Crystal, Space group, Case, Method, Result
Sc3NaSe4, #194, (0001) surface plane, r²SCAN, WF 1.5 eV
CdMgSi2P4, #82, -, r²SCAN, average volume per atom 21 Å^3/atom